Calculated properties

Crystal, System, Theory, Remark, Transition level above valence band of Si (0/-1) [eV]
In on Si's site near the interface of SiO2 on Si(001), "d_int = 3.6 Å (in Si, from interface #1)", TASK, one site in one model; the same calculation in HSE06 missed its lab check, 0.13